Computed values

compound, space group, system, theory, remark, result
a-InGaZnO (In:Ga:Zn = 3:1:1), -, "O atom (bonded to 3 In and 1 Zn; 3.41 Å from the defect) at interstitial H (charge +1; as a hydroxyl; nearest metals In at 2.5 Å, Ga at 2.6 Å, Zn at 2.6 Å, In at 2.6 Å and In at 2.7 Å)", DFT (r2SCAN), "not checked against measurements; a learned potential made the glass; without the cell's charged background, about 0.2 eV higher per unit of positive charge; with the core hole its sign may differ", "O 1s XPS binding energy shift (initial-state approximation) referenced to the mean of all O sites in the defect-free film 0.12 eV; O 1s binding energy shift in the initial-state approximation, relative to the same atom without the defect 0.07 eV"
gas-phase ion-pair formation e⁻ + SiCl3(OiPr) → SiCl3⁻ + OiPr⁺ (rearranged) + e⁻, -, -, CCSD(T)//ωB97X-D3(BJ), not checked against measurements, thermochemical threshold Eth(0 K) 7.98 eV
2H-WSe2, -, "N dopant on a Se site, 2H, expt. lattice, q = 0, defect point group C_3v", RPBE, -, ⟨d(N–W)⟩ over 3 W neighbors of the defect N 2.018 Å
(101) surface of α-cristobalite SiO2 with 4.9 Q³ silanols/nm², -, "band of the O-H stretch of weakly hydrogen-bonded OH2 bonded to Y (one mode per cell) at the reacting site after the step Y-O-H* + HfCl4 → Y-O-HfCl3* + HCl (earlier: YCp3 binds at O-H and loses Cp as CpH, then H2O replaces the grafted group's Cp with OH, releasing CpH (twice)), cell area 1.6 nm²", r2SCAN+rVV10, "such values missed their lab check in r2SCAN+rVV10; one OH had gained or lost an atom beforehand, which the equation doesn't show; the product may have lower forms", harmonic frequency 3636 cm⁻¹; ω_harm (D in place of H) 2629 cm⁻¹
β-Ga2O3 (C2/m) with Ta on 2.5% of the Ga sites (9.5×10²⁰ cm⁻³), -, "periodic array of neutral dopants, site beside 6 O, at the undoped r2SCAN lattice, site symmetry m, no spin-orbit coupling", LAK on r2SCAN geometries, not checked against measurements, "majority-spin energy shift due to doping of the lowest-lying state of the split conduction band bottom -0.078 eV; spectral weight of the lowest sublevel of the split conduction band edge (majority spin) 59 %; change in energy on doping of the second-lowest component of the split majority-spin conduction band edge 0.151 eV; spectral weight of the second-lowest level into which the conduction band edge splits, majority spin 40 %"
gas-phase Cl2 activation by RhCl(CO)2 through oxidative addition to yield RhCl3(CO)2, -, -, ωB97X-D3(BJ), -, net atomic charge of Rh in the product from Hirshfeld population analysis 0.46 e
β-Si3N4(0001) surface with 6.0 NH2/nm² and 6.0 NH/nm², -, "reaction N-H* + CoCp(CO)2 → N-Co(CO)2* + CpH (first ligand exchange), 1.50 nm² surface cell", HSE06-D3(BJ)//r2SCAN+rVV10, not checked against measurements, "adsorption energy of the reactant before it reacts (negative values mean binding) -0.58 eV; reaction energy ΔE, separated reactants → separated products 1.67 eV; best-site reaction energy including product desorption, from separated reactants to separated products (best of the sites found) 0.62 eV; ΔE_rxn from the separated reactants to the adsorbed products, prior to desorption 1.42 eV; E_des (product) 0.25 eV"
amorphous indium gallium oxide with an atomic In:Ga ratio of 2:1, -, "Ga atom (bonded to 4 O at 1.86 to 1.89 Å), undefected host, quenched structure no. 7", r2SCAN with semicore states, such values missed their lab check; a learned potential made the glass, ⁷¹Ga C_Q -17.2 MHz
TiC, Fm-3m, "Cd diffusing by the vacancy mechanism, substitutional on the C site, paired with V_C", DFT (r2SCAN), -, Bader charge on Cd at the saddle point -0.15 e; magnetic moment of Cd at the transition state 0 Bohr magnetons; transition-state relaxation volume 21.9 Å³; d_min(Cd-C) at the TS 2.29 Å; d_min(Cd-Ti) at the TS 2.44 Å
amorphous indium gallium oxide with an atomic In:Ga ratio of 1:2, -, "O atom (neighbours Ga at 1.90 Å (which has 3 O), Ga at 1.91 Å (5 O), In at 2.14 Å (6 O); 2.98 Å from the defect) at an O vacancy holding one H (charge -1; as H on metal; the missing O was bonded to 3 Ga; nearest metals Ga at 1.9 Å, Ga at 2.2 Å, Ga at 2.5 Å, Ga at 2.5 Å and Ga at 2.9 Å)", DFT (r2SCAN), "not checked against measurements; a learned potential made the glass; metals trap two of the electrons, and in HSE06 such forms are almost never as stable as charge +1; includes a lasting rearrangement of the glass; without the cell's charged background, about 0.2 eV higher per unit of positive charge; with the core hole its sign may differ", "O 1s XPS binding energy shift (initial-state approximation) referenced to the mean of all O sites in the defect-free film -0.12 eV; O 1s binding energy shift in the initial-state approximation, relative to the same atom without the defect -0.57 eV"
a-InGaZnO (In:Ga:Zn = 2:3:1), -, "Ga atom (neighbours O at 1.90, 1.91, 1.92, 1.98, 2.18 and 2.28 Å; nearest metal In at 2.93 Å; 2.86 Å from the defect) at interstitial H (charge +1; as a hydroxyl; nearest metals Ga at 2.4 Å, Ga at 2.5 Å, In at 2.7 Å, Ga at 2.9 Å and Ga at 3.0 Å)", DFT (r2SCAN), "such values missed their lab check; a learned potential made the glass; the sign means little, as η is near 1", ⁷¹Ga C_Q 19.4 MHz; asymmetry parameter of the nuclear quadrupole interaction 0.96
"Hf0.5Zr0.5O2 + 12.5 at.% Ga (cation basis), orthorhombic Pbca, antipolar, with 3.12% of O sites empty to balance the dopant charge", -, "Hf14Zr14Ga4O62 SQS supercell, one configuration, matched to the polar phase's (001) plane at 0% biaxial strain, own lowest-energy orientation", DFT-LDA, not checked against measurements, shortest axis of the pseudocubic unit cell 4.975 Å; intermediate edge length of the pseudocubic cell 4.978 Å; longest pseudocubic lattice constant 5.192 Å